Calculated properties

Crystal; Space group; System; Functional; IP [eV]
NaBiTe2 (11-20); R3m; 7.9 Å thick film; PBEsol; 4.95